Calculated properties

| Crystal | System | Method | Remark | Bader charge of Hf (ground state) [e] | Bader charge of Hf (with the core hole, counting its charge) [e] |
|---|---|---|---|---|---|
| bare monoclinic HfO2(-111) | surface Hf atom (bonded to 6 O, and to F of the adsorbate; 1.3 Å below the adsorbate-free surface's top heavy atom) beside reacted CF2 (split into CF (on Hf and O) and F (on Hf)), coverage 0.76 per nm² | r2SCAN on r2SCAN+rVV10 geometries | other products may be lower | 2.67 | 2.83 |